DFT results

monoclinic YScAl2N4 [#12] by PET-OMAD-S (machine-learned potential) -> ΔHf -1.53 eV/atom